Computed values

We ran r²SCAN on BaNiO2 in Cmcm, No. 63 and found that its ion-clamped dielectric constant (r²SCAN) is 5.18.
We ran r²SCAN on BaInAlTe4 in I222, No. 23 and found that its ion-clamped dielectric constant (r²SCAN) is 6.95.
We ran r²SCAN on SrAl2O4 in C2, No. 5 and found that its ion-clamped dielectric constant (r²SCAN) is 2.75.
When GaAl2N3 in Cmc21 is calculated with r²SCAN, the ion-clamped dielectric constant (r²SCAN) is 4.57.
When LaAgZnAs2 in P3m1 is calculated with r²SCAN, the ion-clamped dielectric constant (r²SCAN) is 16.54.
We ran r²SCAN on ZnBe2Te3 in Cc, No. 9 and found that its ion-clamped dielectric constant (r²SCAN) is 7.23.
We ran r²SCAN on Sr2LuNbO6 in P21/c, No. 14 and found that its ion-clamped dielectric constant (r²SCAN) is 4.32.
We ran r²SCAN on C6H8N10 in P21/c, No. 14 and found that its ion-clamped dielectric constant (r²SCAN) is 2.96.
We ran r²SCAN on Ba6Sc2Ga4O15 in P2/c, No. 13 and found that its ion-clamped dielectric constant (r²SCAN) is 3.82.
We ran r²SCAN on CdAlSbS in R3m and found that its ion-clamped dielectric constant (r²SCAN) is 7.62.
When CuCdGaS3 in Cm, No. 8 is calculated with r²SCAN, the ion-clamped dielectric constant (r²SCAN) is 7.17.
We ran r²SCAN on RuAsP in P2/m, No. 10 and found that its ion-clamped dielectric constant (r²SCAN) is 18.57.
We ran r²SCAN on PrYO3 in Pnma, No. 62 and found that its ion-clamped dielectric constant (r²SCAN) is 4.22.
We ran r²SCAN on BaSrMgWO6 in F-43m, No. 216 and found that its ion-clamped dielectric constant (r²SCAN) is 4.15.
We ran r²SCAN on LaRhO3 in Pnma, No. 62 and found that its ion-clamped dielectric constant (r²SCAN) is 9.73.
When Ag2SnTeSe2 in Cmc21, No. 36 is calculated with r²SCAN, the ion-clamped dielectric constant (r²SCAN) is 10.90.